Simulation summary

* Er5Ge3N in P63/mcm: r2SCAN (remark: 4f moments left out) net moment 0.00 μB per atom